amorphous Ga-Zn-O with Ga:Zn = 1:5, O atom (bonded to 4 Zn; 3.72 Å from the defect) at an O vacancy (charge +2; the missing O was bonded to 1 Ga and 3 Zn; nearest metals Zn at 1.8 Å, Zn at 2.1 Å, Zn at 2.3 Å, Ga at 2.5 Å and Zn at 3.2 Å) / HSE06 on r2SCAN geometries (remark: such values missed their lab check; a learned potential made the glass) / ¹⁷O QCC (C_Q): 2.16 MHz
m-zirconium dioxide, Si-Nb pair (SiZr–NbZr), charge 0, spin 1/2, about C1 symmetry, nucleus: Zr with 7 O at 2.03 to 2.31 Å, 3.94 Å from the atom with the most spin / PBEsol on HSE06 geometries / N↑ − N↓ in the atom's Voronoi cell: 0.007 electrons
reaction HI* → H* + I* on Ru(0001) precovered with 1.3 dmpd per nm², 1.59 nm² cell, dmpd: 2,4-dimethylpentadienyl / optB88-vdW//rev-vdW-DF2 (remark: the same calculation in rev-vdW-DF2 missed its lab check on clean surfaces' barriers; the clean surface's value is doubtful; the saddle is mainly another motion than the bond's breaking; the clean surface's cell may differ in width) / coverage-induced shift of the transition-state energy from its clean-surface value, both relative to the gas phase: 0.16 eV
GaAlAs₂ (space group P-4m2) in which Mg replaces 3.12% of the Al atoms (3.4×10²⁰ cm⁻³), long-range-ordered alloy, regularly spaced neutral dopants, constrained to the pristine r2SCAN cell / r2SCAN (remark: the same calculation in HSE06 missed its lab check) / change in m_opt with SOC relative to without SOC (undoped host, RBA, matched hole density): 23 %
MgF₂ (110), ligand transfer F* + BCl3 → Cl* + BFCl2, which hands Cl to a top Mg atom (originally bonded to 5 F; already with 1 Cl in place of as many F), cell area 1.58 nm² / rev-vdW-DF2//r2SCAN+rVV10 (remark: not checked against measurements; a state may be metastable) / overall reaction energy for the lowest-energy surface structure found, separated reactants to separated products: -0.22 eV
conversion of adsorbed CHCHCHCHCCH₂C and adsorbed oxygen into adsorbed CHCCHCHCCH₂C and adsorbed OH on Ir(100) / rev-vdW-DF2 (remark: not checked against measurements) / energy of reaction with all species adsorbed separately: -0.70 eV
BHI2 adsorbed on Mo(111) / rev-vdW-DF2 (remark: this method missed its lab check; some starts fell apart, so it may be short-lived) / adsorption energy (negative values indicate binding): -1.24 eV / formation energy relative to HI(g), BH₃(g) and H₂(g): -2.51 eV
gallium(III) nitride, Mg-In pair (MgGa–InGa), charge -1, atom: Mg with 4 N at 2.02 to 2.04 Å, part of the defect / r2SCAN ΔSCF (remark: such values missed their lab check, which had only other elements; the frozen core may make Mg's shifts 10 to 20% too large) / Mg 2p core-level binding energy shift relative to substitutional Mg on the Ga site in charge state -1: -0.04 eV / initial-state component of the Mg 2p XPS chemical shift, referenced to magnesium substituting for gallium in the -1 charge state: -0.03 eV / final-state screening term in ΔEB(Mg 2p) relative to Mg_Ga(q = -1): -0.01 eV
baddeleyite-type hafnia, Si-S pair (SiHf–SO), charge +1, spin 1/2, on the O site with 4 Hf at a mean 2.20 Å, about C1 symmetry, nucleus: O with 3 Hf at 2.03 to 2.15 Å, 3.14 Å from the atom with the most spin / HSE06 (remark: this charge is never the stable one) / a_iso(¹⁷O): -6.18 MHz / A_dip(¹⁷O) (A∥ = A_iso + 2A_dip): -3.91 MHz / e²qQ/h for ¹⁷O: -0.65 MHz / electric field gradient asymmetry parameter: 0.57 / N↑ − N↓ in the atom's Voronoi cell: 0.027 electrons / s-orbital spin population in the atom's PAW sphere: 0.001 electrons
Si(100)-(2×1), with one OH and one H on each dimer, and every OH on the same side of the row, C atom (in a molecule with no bond to the surface; bonded to 2 O and C) of intact adsorbed CF3COOH, coverage 0.85 per nm² / r2SCAN on r2SCAN+rVV10 geometries (remark: the surface is metastable, as it has a lower form; at best metastable, as a reacted form is lower; less sure, as electrons probably drifted into a level that the hole pulls down; a charge-transfer final state, so the main line may lie higher) / QTAIM charge of C in the presence of the core hole, including the hole's charge: 0.49 e / ΔN_Bader of the adsorbate (core-hole state minus ground state, overestimates charge transfer): 0.61
aluminum nitride, S-Ge pair (SN–GeAl), charge -1, spin 1/2, about Cs symmetry, nucleus: N with 4 Al at 1.86 to 1.92 Å, 3.11 Å from the atom with the most spin, mean of 2 alike / PBEsol on HSE06 geometries / isotropic hyperfine parameter A_iso of ¹⁴N: 8.93 MHz / axial part b of the ¹⁴N hyperfine interaction (A∥ = a_iso + 2b): 0.72 MHz / ¹⁴N quadrupole coupling constant e²qQ/h: 0.24 MHz / N↑ − N↓ in the atom's Voronoi cell: 0.021 electrons
monoclinic gallium(III) oxide, vacancy-Ca pair (VO–CaGa), Ga site: 6-fold O coordination, mean distance 2.00 Å, O site: 3-fold Ga coordination, mean distance 1.87 Å, net moment 1 μB (q = 0) and 0 μB (q = -1), metastable geometry for q = 0 / DD-r2SCAN (remark: one charge is never the lowest (negative U); the host also self-traps holes; such barriers missed their lab check, and real ones can be far lower) / classical activation energy for hole capture at charge -1, from the CC diagram: 0.69 eV / activation barrier for capture of a hole at charge -1, Marcus model: 0.38 eV
a-InGaZnO (In:Ga:Zn = 3:2:1), O atom (bonded to 4 In; 3.55 Å from the defect) at an O vacancy holding two H (charge +2; as one H on metal and a hydroxyl; the missing O was bonded to 1 In, 1 Ga and 1 Zn; nearest metals Zn at 1.9 Å, Ga at 1.9 Å, In at 2.3 Å, Ga at 3.3 Å and In at 3.7 Å) / HSE06 on r2SCAN geometries (remark: such values missed their lab check; a learned potential made the glass) / ¹⁷O QCC (C_Q): 4.22 MHz
the second intermediate in the aqueous cleavage of the Si-Si bond of SiH(SiH3)2-SiH3 (a cluster model of silicon) by HF2⁻, 1 further explicit water, etchant at 1 mol/L, associative path; at this point: with the bond broken and a new group on the center / B3LYP-D4/C-PCM / interatomic distance r(Si-Si) for the bond to the departing group: 3.691 Å / new Si–F bond length: 1.679 Å / angle between the newly formed bond and the leaving-group bond: 172 deg
the first transition state in the aqueous cleavage of the Si-O bond of Si(OH)3-OH by HF, 6 further explicit waters, etchant at 1 mol/L, associative path; at this point: Si-F forms / B3LYP-D4/C-PCM / distance between the central Si and the leaving O: 1.654 Å / magnitude of the unstable-mode frequency: 175 cm⁻¹ / interatomic distance r(Si-F) for the developing bond: 2.305 Å / bond angle between the attacking and departing groups: 79 deg
V_O near the interface of m-ZrO₂ (001) over amorphous SiO₂, distance from interface 2 into m-ZrO₂: 2.6 Å, site bonded to 4 zirconium atoms / HISS (remark: one site in one model; the same calculation in HSE06 missed its lab check) / disproportionation energy U_eff for 2 D^q → D^(q+1) + D^(q−1), q = +1: 0.21 eV
a-InGaZnO (In:Ga:Zn = 1:1:4), O atom (bonded to 1 In and 3 Zn; 2.73 Å from the defect) at an O vacancy holding one H (charge -1; as H on metal; the missing O was bonded to 1 In and 3 Zn; nearest metals Zn at 1.7 Å, Zn at 1.9 Å, Zn at 2.0 Å, In at 2.4 Å and Zn at 3.6 Å) / LAK on r2SCAN geometries (remark: such values missed their lab check; a learned potential made the glass; it may ionize in a larger cell; metals trap two of the electrons, and in HSE06 such forms are almost never as stable as charge +1; includes a lasting rearrangement of the glass) / ¹⁷O QCC (C_Q): 3.64 MHz
thermal ALD of NiAl on Al-terminated NiAl(100) from Ni(iPr-dad)2, then Al(C2H5)3, doses: 10 Pa for 2 s then 100 Pa for 10 s, with 5 s purges, iPr-dad: 1,4-diisopropyl-1,4-diazabutadiene / a mean-field microkinetic model on optB88-vdW//rev-vdW-DF2 (worse than guessing on published processes) (remark: this model missed its lab check; the model has no sink for the precursor's carbon, so any that stays limits growth; no growth of NiAl, with solid AlN favoured; that may be false, as this functional puts deposition too far uphill; the co-reactant alone keeps depositing its own metal; not yet steady) / net growth per cycle (GPC) of Al at 200 °C: 0.024 atoms/nm² / net growth per cycle (GPC) of Ni at 200 °C: 0.00 atoms/nm²
uncovered (0001) face of cobalt, Cl atom (in Cl4W; bonded to W) of the adsorbed product of the step WCl5 → WCl4* + Cl*, surface coverage 1.19 nm⁻² / r2SCAN ΔSCF on r2SCAN+rVV10 geometries (remark: its lab check passed, but had no case like this; the program warned about the relaxation's electronic state; the product may have lower forms) / EB(Cl 2p3/2) (EF = 0, calibrated to one experimental line): 198.13 eV
the reaction Co(Me-amd)2* → Co(CH3NC(CH3)NCH2)(Me-amd)* + H* on Co/Si-terminated CoSi(100) precovered with 14.1 Si per nm², 1.56 nm² cell, Me-amd: N,N'-dimethylacetamidinate / RPBE//rev-vdW-DF2 (remark: the surface itself rearranges; the clean surface was searched harder than the layer; it binds differently on the clean surface) / coverage-induced shift of the transition-state energy from its clean-surface value, both relative to the gas phase: 0.87 eV
reaction Rh(CH2CHCHCH2)(Cp)* → Rh(CH2CHCHCH)(Cp)* + H* on Rh(111) precovered with 10.2 O per nm², A = 1.57 nm² / harmonic transition-state theory on r2SCAN+rVV10//rev-vdW-DF2 (remark: the same calculation in rev-vdW-DF2 missed its lab check on clean surfaces' barriers; any barrier to entering the layer is left out; the slab's lower magnetic state isn't used; may be too fast, as any rise to the separated fragments isn't counted) / log₁₀ of the reaction probability per gas-surface collision at 300 °C, without blocking by the layer: -0.1
Cu2O (Pn-3m), Na on Cu's site next to Zn on Cu's site, charge +1, atom: Zn with 2 O at 1.83 to 1.86 Å, part of the defect / HSE06 ΔSCF on r2SCAN geometries (remark: such values missed their lab check, which had only other elements) / Zn 2p core-level binding energy shift relative to substitutional Zn on the Cu site in charge state +1: -0.29 eV
reaction Cu(hfac)* + H* → Cu* + Hhfac* on Al/Cu-terminated η2-CuAl(001) (axes b < c < a), Hhfac: hexafluoroacetylacetone (enol), hfac: hexafluoroacetylacetonate / harmonic transition-state theory on RPBE//rev-vdW-DF2 (remark: the saddle is only one stage's, and another may be higher; DFT didn't follow the whole path) / log10 k_fwd (s⁻¹ per site, unit coverages) at 200 °C: -2.4 / log10 k_fwd (s⁻¹ per site, unit coverages) at 300 °C: 0.3 / log10 k_fwd (s⁻¹ per site, unit coverages) at 400 °C: 2.2 / base-10 logarithm of the per-site reverse rate constant in s⁻¹ at 300 °C and unit coverages: 4.4
aqueous Si-H bond oxidation of an edge SiH-H on a Si₁₀ cluster model of H-terminated Si(100), by H₂O₂ (with HF), microsolvated by 3 additional waters, 1 M etchant with its components preassociated, oxidation in a single step / r2SCAN-D4/SMD//B3LYP-D4 (remark: this method missed its lab check) / activation free energy at 25 °C (largest rise from the reactants or any earlier minimum): 93.4 kJ mol⁻¹ / log10 of the pseudo-first-order Eyring rate constant per bond in s⁻¹ at 25 °C and 1 mol/L preassociated etchant: -3.6